| Compound | Case | Theory | Remark | ¹⁷O quadrupolar coupling constant C_Q [MHz] |
|---|---|---|---|---|
| amorphous InGaZnO4 (cooled at 3 K/ps) | O atom (bonded to 2 In, 1 Ga and 1 Zn; 2.44 Å from the defect) at interstitial H (charge -1; as H on metal; nearest metals Zn at 1.6 Å, Zn at 1.7 Å, Ga at 2.7 Å, In at 2.9 Å and In at 3.3 Å) | HSE06 on r2SCAN geometries | such values missed their lab check; a learned potential made the glass; usually not the lowest form at this charge; the sign means little, as η is near 1 | 2.79 |